CsLiUSe3 (Cmcm) | r²SCAN+rVV10 | cell volume per atom: 30 Å^3/atom
TiF₄ (titanium(IV) fluoride) (I4/mmm) | r²SCAN+rVV10 | cell volume per atom: 12 Å^3/atom
Cs2Cu3TiF12 (P21/c) | DFT-r2SCAN | cell volume per atom: 16 Å^3/atom
CmIBr₂ (C2/m) | r²SCAN+rVV10 | cell volume per atom: 39 Å^3/atom
Na₃Ba₃SbAs₂ (P6̄2m) | r²SCAN+rVV10 | cell volume per atom: 31 Å^3/atom
C₁₃H₁₆O₄ (P1̄) | r²SCAN+rVV10 | cell volume per atom: 9 Å^3/atom
CsPbDyI₆ (P312) | r²SCAN+rVV10 | cell volume per atom: 50 Å^3/atom
Ca₂Au₃GaAl₄ (P4̄m2) | DFT-r2SCAN | cell volume per atom: 20 Å^3/atom
SrPd₅Au₇ (Imm2) | DFT-r2SCAN | cell volume per atom: 18 Å^3/atom
MgMnSc₄S₈ (R3m) | DFT-r2SCAN | cell volume per atom: 22 Å^3/atom
MgAg3Sn2 (Cmcm) | DFT-r2SCAN | cell volume per atom: 21 Å^3/atom
Y2MgAu4Zn3 (P-4m2) | DFT-r2SCAN | cell volume per atom: 20 Å^3/atom